First-principles data

Formula	Symmetry	Method	avg. NN distance at the Tl site (6 neighbors) [Å]
Tl4Ga4SeSTe6	Pm	GGA-PBEsol	3.256
RbTlCu4Cl4I2	Pm	HSE	3.349
Tl2YBiS4	#10	r²SCAN	3.229